DFT results

| crystal | system | functional | remark | result |
|---|---|---|---|---|
| (2×2)-O_hcp/Ru(0001) at θ_O = 0.25 | Si atom (in Br2Si; bonded to 2 Br, and to O and Ru of the surface) of reacted SiBr4 (split into Br2Si (on O and Ru) and 2 × Br (on Ru)), coverage 0.99 per nm² | r²SCAN on r²SCAN+rVV10 geometries | other products may be lower | Q_Bader of Si (ground state) 2.06 e; Bader charge of Si with the core hole (hole charge included) 1.36 e; Bader electrons gained by the adsorbate upon core-hole creation (overestimates the charge transfer) 1.19 |
| m-ZrO2 | point defect Al_{Zr}, charge +1, spin 1, about C1 symmetry, nucleus: O with 1 Al at 2.10 Å and 2 Zr at 2.28 to 2.41 Å, with the most spin | r²SCAN on HSE06 geometries | a lower, rearranged state exists; in a test radical the isotropic part was over 25% off the all-electron value | isotropic hyperfine parameter a for ¹⁷O -50.9 MHz; ¹⁷O anisotropic hfi parameter (A∥ − a)/2 -57.9 MHz |